When the reaction C4H10O3P* + H2 → BuPO3H2 + H* at a full inhibitor layer of butylphosphonic acid (bound by BuPO3H2 + OH* → PC4H10O3* + H2O; 0.7 per nm²) on methylated a-SiO2 representing SiOCH, with surface densities of 2.8 nm⁻² for Si-CH3 and 1.4 nm⁻² for OH (A = 1.45 nm² per cell) is calculated with r2SCAN+rVV10 (remark: one patch of a glass that a learned potential made; the slab may have a lower form), the length of the new H-Si bond in the product is 1.47 Å.
When the reaction SiH2* → SiH* + H* (decomposition of an adsorbed fragment; the group's H moves to a surface Si atom that is bonded to its site) bridging neighbouring atoms of two dimers in one row (Si and Si) on otherwise clean silicon (001) surface with 2×1 periodicity and a single germanium atom immediately below the reaction site (A = 2.36 nm² per surface cell) is calculated with r2SCAN+rVV10 (remark: a state with two lone dangling bonds may have a lower, spin-polarized form), the length of the new H-Si bond in the product is 1.49 Å.
When the reaction GeH3* → GeH2* + H* (decomposition of an adsorbed fragment; the group's H moves to a surface Si atom that is three or more bonds from its site, and its Ge atom bonds to a surface Si atom that is bonded to its site) at the two atoms of one dimer (Si-GeH3 and Si-H) on otherwise clean 2×1-reconstructed Si(001) under an in-plane strain of −1.5% (A = 2.29 nm² per surface cell) is calculated with r2SCAN+rVV10 (remark: a bare dimer is flat rather than buckled in some state; other bonds change too; the path was followed in a higher electronic state), the length of the new H-Si bond in the product is 1.49 Å and the length of the new Ge-Si bond in the product is 2.39 Å.
When the reaction CHO2* + H2 → HCOOH + H* at a full inhibitor layer of HCOOH (bound by HCOOH + NH2* → CHO2* + NH3; 4.3 per nm²) on NH2/NH-terminated amorphous Si3N4 (4.3 NH2/nm², 4.3 NH/nm²) (A = 1.16 nm² per cell) is calculated with r2SCAN+rVV10 (remark: its edge-sharing tetrahedra may be unusually reactive; one patch of a glass that a learned potential made; the slab has a lower form), the length of the new H-Si bond in the product is 1.48 Å.